Computed values

## monoclinic ordered PbSnS1.5Se0.5 [#6]
WC results
remark: doubtful: it includes the strain energy of another functional's geometry
E_form: -0.50 eV/atom

## orthorhombic rubidium sodium hydride (RbNa2H3) [#71]
LDA results
bulk modulus: 22 GPa

## trigonal Hf3NbCN3 [#156]
r2SCAN results
electrical resistivity at 300 K: 59.7 uOhm cm

## cubic BaSrRhNiO6 [#216]
AM05 results
remark: doubtful: the run may have ended in a false, metastable or unconverged electronic or spin state
density of states within about 0.2 eV of the Fermi energy: 1.232 states/eV per atom
maximum local spin moment: 0.003 μB